Calculated properties

DFT (r2SCAN) gives In3Mg3Sn2 (Pmmm) a nearest neighbours (Mg–Sn) of 3.15 Å, a nearest neighbours (Mg–In) of 3.16 Å and a nearest neighbours (In–In) of 3.27 Å.

r²SCAN+rVV10 predicts that As2Cs2LuNa (Ibam) has a nearest neighbours (Lu–As) of 2.77 Å, a nearest neighbours (Na–As) of 3.04 Å and a nearest neighbours (Cs–As) of 3.72 Å.